r2SCAN+rVV10 run on clean W(110) surface, reaction HfCl4 → HfCl4* (between the inhibitors) at a full inhibitor layer of diethyl disulfide (bound by Et2S2 → 2 C2H5S*; 2.7 per nm²), less one molecule per cell,, 1.48 nm² surface unit cell (remark: not checked against measurements; the inhibitors move aside, over an unknown barrier) finished: reaction energy from the separated reactants to the adsorbed products = -2.45 eV
RPBE//rev-vdW-DF2 run on dissociation of SiH₂N(C(CH₃)(NCH₃))(CH₃)* into Me-amd* and SiH₂* on Ru(101̄5), Me-amd: N,N'-dimethylacetamidinate (remark: not checked against measurements) finished: reaction energy for separately adsorbed reactants and products = -0.55 eV
r2SCAN+rVV10//rev-vdW-DF2 run on dissociation of adsorbed BC into adsorbed B and C on the Si-terminated (111) surface of CoSi₂ (remark: not checked against measurements; the surface itself rearranges) finished: reaction energy for separately adsorbed reactants and products = 1.35 eV
RPBE//r2SCAN+rVV10 run on Mo(110) clean surface, reaction F* + BF2* → BF3 (ligand's removal by a reducing agent's fragment; following BF3 → BF2* + F*; the grafted B is bonded to two Mo of the surface), surface cell area 1.12 nm² (remark: not checked against measurements) finished: reaction energy ΔEr to the isolated products = -0.10 eV, ΔE(ads. products), pre-desorption reaction energy = -0.02 eV, desorption energy of the gaseous product = -0.08 eV
HSE06-D3(BJ)//r2SCAN+rVV10 run on amorphous SiO₂ with 4.1×10¹⁴ OH/cm², reaction [C4H9O3P]H* + Mo(NtBu)2(NMe2)2 → [C4H9O3P]Mo(NtBu)2(NMe2)* + HNMe2 (Mo(NtBu)2(NMe2)2 = bis(tert-butylimido)bis(dimethylamido)molybdenum) at a full inhibitor layer of butylphosphonic acid (bound by BuPO3H2 + OH* → PC4H10O3* + H2O; 3.4 per nm²), 1.45 nm² surface unit cell (remark: not checked against measurements; one patch of a glass that a learned potential made; the slab has a lower form) finished: reaction energy from the separated reactants to the adsorbed products = -0.83 eV, ΔE_rxn (separated reactants → separated products) = -0.48 eV
rev-vdW-DF2//r2SCAN+rVV10 run on TiN(100) (clean surface), reaction [CH3O]* + HfCl4 → Cl* + [CH3O]HfCl3 at a full inhibitor layer of trimethoxy(propyl)silane (bound by Si(nPr)(OMe)3 → SiC5H13O2* + CH3O*; 1.7 per nm²), 1.78 nm² surface unit cell (remark: not checked against measurements) finished: ΔE_rxn (separated reactants → separated products) = -0.49 eV
RPBE//r2SCAN+rVV10 run on otherwise clean Si(001)-2×1 under +1.5% in-plane strain, reaction PH2* → PH* + H* (decomposition of an adsorbed fragment; the group's H moves to a surface Si atom that is two bonds from its site, and its P atom bonds to a surface Si atom that is bonded to its site) at the two atoms of one dimer (Si-PH2 and Si-H), surface cell area 2.44 nm² (remark: not checked against measurements; a bare dimer is flat rather than buckled in some state; on this stretched face a flat dimer may be lower) finished: reaction energy = 0.14 eV, energy of reaction to the product, lowest-energy site found = -0.42 eV
RPBE//r2SCAN+rVV10 run on fluorinated α-Al₂O₃(0001) with 15.3×10¹⁴ F/cm², ligand transfer F* + AlCl(CH3)2 → CH3* + AlFCl(CH3), which hands CH3 to a top Al atom (originally bonded to 3 O and 3 F), surface unit cell of 1.37 nm² (remark: not checked against measurements; a surface atom is also pulled from its site) finished: E(adsorbed products) − E(separated reactants) = 0.77 eV
r2SCAN+rVV10 run on Si₃N₄ with an amorphous structure, reaction Si-N + HCl → Si-Cl + H-N of one molecule with one Si-N bond, one bond chosen as representative, 1.68 Å long, coordination 4 N at the attacked Si and 3 Si at the leaving N, angles to the bond at that N 126° and 137° (remark: this method missed its lab check on reaction energies; a learned potential made the glass; other bonds change too; the molecule splits at another bond first; the attacked bond doesn't fully break) finished: ΔEr with respect to the isolated gas molecule and the empty glass host (exothermic if < 0) = 3.54 eV
optB88-vdW//rev-vdW-DF2 run on the reaction Si(CH3)2* → SiCH3* + CH3* on Ni(111) (remark: not checked against measurements) finished: reaction energy for separately adsorbed reactants and products = -0.02 eV
rev-vdW-DF2 run on the reaction CH2CH* → C2H2* + H* on Rh(111) (remark: not checked against measurements) finished: reaction energy for separately adsorbed reactants and products = -0.42 eV
r2SCAN+rVV10//rev-vdW-DF2 run on the reaction Ir(CH3C(O)CHC(CH2)O)* → Ir* + CH3C(O)CHC(CH2)O* on Si-terminated IrSi(011) (axes b < a < c) (remark: this method puts whole depositions too far uphill) finished: reaction energy for separately adsorbed reactants and products = -0.19 eV
r2SCAN+rVV10//rev-vdW-DF2 run on the reaction IrH(PF3)3* → IrH(PF3)2* + PF3* on Al/Ir-terminated IrAl(110) (remark: this method puts whole depositions too far uphill) finished: reaction energy for separately adsorbed reactants and products = -0.89 eV
rev-vdW-DF2 run on the reaction Ti(CH3)* → Ti(CH2)* + H* on Si-terminated TiSi(210) (axes b < c < a) (remark: this method puts whole depositions too far uphill) finished: reaction energy for separately adsorbed reactants and products = 0.35 eV
rev-vdW-DF2//r2SCAN+rVV10 run on NiAl(110) surface carrying 4.3 Cl atoms per nm² on its terrace, etch step *NiCl + *Cl → NiCl2(g) (the Ni is an adatom, and takes Cl from the terrace), surface unit cell of 0.92 nm² (remark: not checked against measurements; the open-shell product is less sure) finished: overall reaction energy to the desorbed products = 2.94 eV, ΔE_des of the volatile product from its most stable adsorbed configuration located = 3.08 eV
RPBE//rev-vdW-DF2 run on reaction CuH* + H* → Cu* + H2* on Al-terminated θ-CuAl2(001) (remark: this method puts whole depositions too far uphill; the surface itself rearranges) finished: reaction energy for separately adsorbed reactants and products = 0.39 eV
optB88-vdW//rev-vdW-DF2 run on dissociation of adsorbed CH₂NH into adsorbed CH₂N and H on Cu(111) (remark: not checked against measurements) finished: reaction energy for separately adsorbed reactants and products = 0.26 eV
ωB97M-V//r2SCAN+rVV10 run on hydroxylated monoclinic-phase ZrO₂ (1̄11), bridging OH site density 4.5 per nm², reaction O-H* + HfCl4 → O-HfCl3* + HCl (first ligand exchange), surface cell area 1.33 nm² (remark: not checked against measurements) finished: ΔE_rxn from the separated reactants to the separated products = -2.16 eV, reaction energy excluding product desorption (separated reactants to adsorbed products) = -2.85 eV, desorption energy of the gaseous product = 0.69 eV
r2SCAN+rVV10 run on wurtzite CoO(0001) with 5.7 bridging OH per nm² (a model of native cobalt oxide), reaction Hf(NEtMe)4 → Hf(NEtMe)3* + NEtMe* (with further changes of bonds; Hf(NEtMe)4 = tetrakis(ethylmethylamido)hafnium), 1.40 nm² surface unit cell (remark: not checked against measurements; other bonds change too) finished: reaction energy before product desorption, relative to the separated reactants, with the surface annealed = -2.71 eV
HSE06-D3(BJ)//r2SCAN+rVV10 run on amorphous TiO₂ with 4.1×10¹⁴ OH/cm², reaction O-[C3H9Si]* + Hf(NMe2)4 → O-Hf(NMe2)3* + [C3H9Si]NMe2 (Hf(NMe2)4 = tetrakis(dimethylamido)hafnium) at a full inhibitor layer of (dimethylamino)trimethylsilane (bound by SiMe3(NMe2) + H* → SiC3H9* + C2H7N; 3.4 per nm²), less one molecule per cell,, 1.46 nm² surface unit cell (remark: not checked against measurements; one patch of a glass that a learned potential made) finished: reaction energy from the separated reactants to the adsorbed products = -0.43 eV, ΔE_rxn (separated reactants → separated products) = -0.49 eV
RPBE//rev-vdW-DF2 run on cleavage of one H atom from adsorbed CH₃NH to form CH₂NH* and H* on the Sc/Si termination of ScSi(010) (axes chosen so that c < a < b) (remark: not checked against measurements) finished: reaction energy for separately adsorbed reactants and products = 0.72 eV
r2SCAN+rVV10 run on amorphous Zn2SiO4, reaction Si-O + HF → Si-F + H-O of one molecule with one Si-O bond, at one 1.64 Å bond picked for a low transition state, with the attacked Si bonded to 4 O, and the leaving O to 1 Si and 2 Zn at angles of 108° and 125° to the bond (remark: this method missed its lab check on reaction energies; a learned potential made the glass; other bonds change too; the search is unsure in glasses with a metal; includes a lasting rearrangement of the glass) finished: ΔEr with respect to the isolated gas molecule and the empty glass host (exothermic if < 0) = -0.59 eV
rev-vdW-DF2 run on *NbCl₃ → *NbCl₂ + *Cl on NbSi₂(101̄2) (Si-terminated) (remark: this method puts whole depositions too far uphill; the surface itself rearranges) finished: reaction energy for separately adsorbed reactants and products = -0.12 eV
rev-vdW-DF2 run on the reaction cyclo[CCHCHCHCH]* → cyclo[CCCHCHCH]* + H* on Si-terminated PtSi(011) (axes b < a < c) (remark: not checked against measurements) finished: reaction energy for separately adsorbed reactants and products = 0.07 eV